Q: What does RPBE//rev-vdW-DF2 give for the reaction AlI3* → AlI2* + I* on Al-terminated θ-CuAl2(001) precovered with 3.8 (Cp) per nm² (1.83 nm² cell) (remark: the surface itself rearranges; the search may have missed a lower arrangement of the layer; no saddle, and the path may rise further)?
A: The energy of the proposed path's top above the adsorbed reactant is 2.26 eV.

Task: estimate the ωB97M-V/C-PCM//B3LYP-D4 result for the aqueous oxidation of the Si-B bond of SiH2(OH)-BH3⁻ (a cluster model of boron-doped silicon) by H2O2 with F⁻ (3 further explicit waters, etchant at 1 mol/L, its parts already together, one-step oxidation) (remark: this method missed its lab check; continuum solvation is poor at so high a charge).
Answer: Gibbs energy barrier at 25 °C (largest rise from the reactants or any minimum reached first) 137.6 kJ/mol and log10 of the Eyring rate per bond in s⁻¹ (25 °C, 1 mol/L of preassociated etchant) -11.3

Q: What does rev-vdW-DF2 give for the reaction Rh(C2H4)2(acac)* → Rh(CH3C(O)CHC(CH2)O)(C2H4)2* + H* on Rh(111) precovered with 6.4 CH3 per nm² (1.57 nm² cell, acac: acetylacetonate) (remark: this method missed its lab check on clean surfaces' barriers; the barrier may be too high, as the path starts above the reactants' lowest state)?
A: The activation barrier from the adsorbed reactant is 1.02 eV.

Q: What does BEEF-vdW + harmonic transition-state theory on rescaled rev-vdW-DF2 geometries and vibrations give for carbon ingress at the (10-11) face of ruthenium (1.5 C atoms/nm², from its most stable site on the surface to that up to 2.15 Å deep) (remark: the same calculation in rev-vdW-DF2 missed its lab check)?
A: The log10 of the rate constant in s⁻¹ (200 °C) is -3.7, the log10 of the rate constant in s⁻¹ (300 °C) is -0.8 and the log10 of the rate constant in s⁻¹ (400 °C) is 1.3.

Task: estimate the LAK + Landauer transport result for the Pd3Si-terminated Fe2P-type Pd2Si(0001) / 7 atomic planes of Ta-terminated rock-salt TaN(111) / Pd3Si-terminated Fe2P-type Pd2Si(0001) junction (listed from the bottom up, matched at 1:4:1 surface cells, strained by up to 2.7%, each crystal's close-packed rows turned from the last one's by 9° then 9°, the two leads aligned) (remark: the same calculation in r2SCAN missed its lab check on sharp joins of pure metals; an idealized interface; a layer is distorted or partly rebuilt; may not be converged; a lower structure may exist).
Answer: specific resistance 5.11 fΩ m², mean electron reflection probability 71.3 % and Landauer conductance per area 0.1396 ×10¹⁵ S/m²

Task: estimate the r2SCAN result for Ge on Zr's site in amorphous Ni50Zr50 (mean over sites) (remark: this method missed its lab check; a learned potential made the glass; some hops differ from the host atom's; only 1 site gave a value; sites were chosen for an easy hop of the host's atom).
Answer: activation energy of the vacancy hop relative to Zr's own (barrier difference less binding) 0.18 eV

Task: estimate the rev-vdW-DF2 result for bond scission in Ti(CH3)Cl3* yielding Ti(CH3)Cl2* + Cl* on TiSi2(111) (Strukturbericht C54, Si-terminated, 8.8 preadsorbed Si* per nm²) (1.36 nm² cell).
Answer: Ti-Cl distance in the transition state (breaking bond) 2.70 Å, magnitude of the transition state's imaginary frequency (rigid slab) 73 cm-1, net Bader charge on the adsorbate in the transition state -0.32 e and zero-point correction to the forward barrier -0.01 eV

Task: estimate the r2SCAN on HSE06 geometries result for the Y–Nb complex (YHf–NbHf) in baddeleyite-type HfO2 (charge +1, spin 1/2, about C1 symmetry).
Answer: net spin on all the Hf atoms -0.05 electrons, net spin on all the Nb atoms 0.00 electrons, net spin on all the O atoms 1.05 electrons and net spin on all the Y atoms -0.01 electrons

Q: What does r2SCAN+rVV10 on rescaled rev-vdW-DF2 geometries give for Mg in place of one Ni atom in the top plane of the ferromagnetic Ni(111) surface (remark: the same calculation in rev-vdW-DF2 missed its lab check on pure metals)?
A: The substitution energy (Mg taken from solid Mg, Ni returned to ferromagnetic solid Ni) is -0.76 eV and the segregation energy (from the like site 4.0 Å deep, negative if this site is favored) is -0.90 eV.

Q: What does DD-r2SCAN give for Si on Al's site in alpha-Al2O3 (R-3c) (net spin 1 μB at charge 0 and 0 μB at charge -1, in a metastable form at charge 0) (remark: it has rearranged away from the named sites; one charge is never the lowest (negative U); such barriers missed their lab check, and real ones can be far lower)?
A: The classical capture barrier from the configuration-coordinate curves (electron capture at charge 0) is 0.13 eV and the Marcus capture barrier (electron capture at charge 0) is 0.12 eV.

Q: What does ωB97M-V/SMD//B3LYP-D4 give for the intermediate in the aqueous oxidation of the Ge-Si bond of GeH2-Si on an edge of a ten-atom cage cut from silicon and capped with H, as on a (100) face, with Si elsewhere (a cluster model of SiGe) by H2O2 (3 further explicit waters, etchant at 1 mol/L, multistep oxidation; at this point: with the bond whole)?
A: The Ge-Si Wiberg bond order (bond to the leaving group) is 0.69, the intrinsic atomic orbital charge on the central Ge is -0.12 e and the intrinsic atomic orbital charge on the leaving Si is 0.39 e.

Q: What does ωB97M-V//ωB97X-D3(BJ) give for the gas-phase oxidative addition NbCp(CO)3 + HI → NbHCpI(CO)3 (remark: this method missed its lab check on transition metals' reaction enthalpies)?
A: The reaction enthalpy at 298 K is -203.7 kJ/mol, the Gibbs energy of reaction at 100 °C and 1 bar is -145.7 kJ/mol, the Gibbs energy of reaction at 200 °C and 1 bar is -129.8 kJ/mol, the Gibbs energy of reaction at 300 °C and 1 bar is -114.0 kJ/mol and the Gibbs energy of reaction at 400 °C and 1 bar is -98.2 kJ/mol.

Q: What does r2SCAN give for an O atom (bonded to 2 Ga and 1 Zn; 3.35 Å from the defect) at interstitial H (charge -1; as a hydroxyl; nearest metals Ga at 2.5 Å, Zn at 2.5 Å, Ga at 2.5 Å, Ga at 2.7 Å and Ga at 2.8 Å) in Ga-Zn-O in the amorphous phase (Ga:Zn at. ratio 2:1) (remark: not checked against measurements; a learned potential made the glass; metals trap two of the electrons; without the cell's charged background, about 0.2 eV higher per unit of positive charge; with the core hole its sign may differ)?
A: The initial-state O 1s binding-energy shift (relative to its element's mean in the defect-free film) is 0.05 eV and the initial-state O 1s binding-energy shift (relative to the same atom without the defect) is 0.02 eV.

Q: What does rev-vdW-DF2 give for Al(C2H5)3 adsorbed on Al/Co-terminated CoAl(110) precovered with 4.4 CO per nm² (0.91 nm² cell) (remark: a bond is so stretched that an adsorbate may be little more than its pieces; a pose with a barely broken bond is lower; an adsorbed state may be short-lived; it may split as it lands)?
A: The shortest bond from adsorbate Al to surface Co is 2.41 Å, the shortest bond from adsorbate Al to surface Al is 2.91 Å, the shortest bond from adsorbate C to surface Co is 2.08 Å, the shortest bond from adsorbate H to surface Co is 1.79 Å, the longest C-C bond length within the adsorbate is 1.54 Å and the C-H bond length within the adsorbate is 1.15 Å.

Task: estimate the HISS result for W on a lattice site (WC) in diamond (C) (net spin 1 μB at charge +1 and 2 μB at charge 0) (remark: such values missed their lab check).
Answer: emission width at 0 K (electron capture at charge +1) 0.20 eV and emission width at 0 K (hole capture at charge 0) 0.16 eV

Task: estimate the r2SCAN result for an O atom (bonded to 4 Zn at 1.97 to 2.04 Å) in In-Zn-O in the amorphous phase (In:Zn at. ratio 1:5) (defect-free, quenched sample 6) (remark: such values missed their lab check; a learned potential made the glass).
Answer: quadrupole coupling C_Q of ¹⁷O 2.72 MHz and field-gradient asymmetry η 0.74